DFT results

compound; space group; method; remark; enthalpy of formation [eV atom⁻¹]
CoMoNiSi3; #6; MACE-MPA-0 (machine-learned potential); -; -0.3
Co2Ag3Cu; P3m1; SevenNet-0 (machine-learned potential); -; 0.3
CoNiCu4; P3m1; PET-OMat-S (machine-learned potential); -; 0.0
AuNi; #129; HSE; doubtful: it includes the strain energy of another functional's geometry; 0.0
AlCaGaIr; #12; GGA-PBEsol; -; -0.6
S3Sn2Te5W2; #1; BEEF-vdW; doubtful: it includes the strain energy of another functional's geometry; -0.1
Ca4Pd5Zr; #123; HSE; doubtful: it includes the strain energy of another functional's geometry; -0.8
Hf2Si2W; #127; r²SCAN; -; -0.7
BaPb3Mg2F12; Amm2; r²SCAN; -; -3.3
Cr3N; P6322; HSE; doubtful: it includes the strain energy of another functional's geometry; 0.6
Se3S5; P1; PBEsol+D3; doubtful: it includes the strain energy of another functional's geometry; 0.0
CuSiY; #187; TM; doubtful: it includes the strain energy of another functional's geometry; -0.7
PbS2; Pa-3; GGA-PBEsol; -; -0.3
W2Zr; #194; HSE; -; -0.1
AgCo; #164; PET-OMat-S (machine-learned potential); -; 0.2
Al6PtRh5; #65; r²SCAN; doubtful: it includes the strain energy of another functional's geometry; -1.1